Calculated properties

| Crystal | Symmetry | Functional | Remark | Formation energy [eV per atom] |
|---|---|---|---|---|
| Y3Tl | Pm-3m | HSE | - | -0.23 |
| Sc2SnSe2Te2 | #44 | PET-MAD-S 1.6 (machine-learned potential) | - | -1.17 |
| In3Ga2PAs4 | Cm | SCAN+rVV10 | - | -0.32 |
| thortveitite-type Sc2Si2O7 | - | MS2 | doubtful: it includes the strain energy of another functional's geometry | -3.34 |
| FeCo7 | Fmmm | r²SCAN | - | -0.03 |
| Zr2NbSiC4 | #156 | GGA-PBEsol | - | -0.02 |
| MgLi2SiTe4 | I-42m | GGA-PBEsol | - | -0.57 |
| Cu3In2Bi | Amm2 | PET-OMAD-S (machine-learned potential) | - | 0.15 |
| AlCaBr6 | #225 | r²SCAN-L | - | -1.33 |
| CoRuBa2O6 | #225 | BLYP | doubtful: it includes the strain energy of another functional's geometry | -1.76 |
| ZrC12 | #225 | DFT-LDA | - | 2.13 |
| Ba2LuBiO6 | R-3 | r²SCAN | - | -2.71 |
| HfAl2BaO6 | #155 | HSE | - | -2.96 |
| PbNiNa2O4 | #10 | HSE | - | -1.32 |
| Ni2CoGe4 | #166 | GGA-PBEsol | - | -0.25 |
| AlAuSTe | #24 | vdW-DF3-opt2 | doubtful: it includes the strain energy of another functional's geometry | -0.41 |